Task: estimate the DFT (LDA) result for Fe4Ni (Fmmm) (-0.5% biaxial strain in the (001) plane).
Answer: first-shell Ni bond distance (max.) 2.376 Å and out-of-plane strain ε⊥ for the (001) orientation 0.402 %

Task: estimate the DFT (PBEsol) result for Ni₂Pt₂GeSi₃ (Pm, #6) (10 GPa).
Answer: first-shell Ni bond distance (max.) 2.847 Å and relative change in volume ΔV/V0 -4.745 %

Q: What does DFT (PBE) give for NiSi (Pmmn, #59) (8 GPa)?
A: The first-shell Ni bond distance (max.) is 2.636 Å and the relative change in volume ΔV/V0 is -4.283 %.

Task: estimate the DFT (PBEsol) result for PdNi₃Ge₄ (Pm, #6) (5 GPa).
Answer: first-shell Ni bond distance (max.) 2.822 Å and relative change in volume ΔV/V0 -3.033 %

Q: What does DFT (PBEsol) give for TaNbNi₂Al₄ (Cm, #8) (+1.5% biaxial strain parallel to (001))?
A: The first-shell Ni bond distance (max.) is 2.914 Å and the out-of-plane strain ε⊥ for the (001) orientation is -2.027 %.

Q: What does DFT (PBEsol) give for FeCoPtNi (Pmmm)?
A: The first-shell Ni bond distance (max.) is 2.585 Å.

Task: estimate the DFT (PBE) result for Fe3Pt6Ni2Ag (C2/m) (-1.2% biaxial strain in the (010) plane).
Answer: first-shell Ni bond distance (max.) 2.799 Å and out-of-plane strain ε⊥ for the (010) orientation 1.058 %

Q: What does DFT (PBE) give for Pd₃NiGe₂Si₂ (Pm, #6) (under uniaxial strain of +1.5% in the [100] direction)?
A: The first-shell Ni bond distance (max.) is 2.499 Å and the average transverse strain is -0.557 %.